Q: What does DFT (r2SCAN) give for MnNiAs2 in Pmn2_1, orthorhombic?
A: The Mn-3d N(EF) per eV per Mn atom is 0.43, the Ni-3d N(EF) per eV per Ni atom is 0.52, the As-4s N(EF) per eV per As atom is 0.044 and the As-4p N(EF) per eV per As atom is 0.31.